- In₀.₆₂₅Ga₀.₃₇₅As/AlAs₀.₁₂₅Sb₀.₈₇₅ interface, strained to GaSb (110): HSE06 + spin-orbit coupling ΔEc (AlAs₀.₁₂₅Sb₀.₈₇₅ relative to In₀.₆₂₅Ga₀.₃₇₅As) 1.49 eV, ΔEv (In₀.₆₂₅Ga₀.₃₇₅As relative to AlAs₀.₁₂₅Sb₀.₈₇₅) -0.0333 eV, theoretical Eg(In₀.₆₂₅Ga₀.₃₇₅As) 0.0594 eV, theoretical Eg(AlAs₀.₁₂₅Sb₀.₈₇₅) 1.52 eV
- Ge/Si0.6875Ge0.3125 on Si0.75Ge0.25(001): HSE06 + spin-orbit coupling ΔEc (Si₀.₆₈₇₅Ge₀.₃₁₂₅ relative to Ge) -0.294 eV, ΔEv (Ge relative to Si₀.₆₈₇₅Ge₀.₃₁₂₅) 0.720 eV, theoretical Eg(Ge) 0.583 eV, theoretical Eg(Si₀.₆₈₇₅Ge₀.₃₁₂₅) 1.01 eV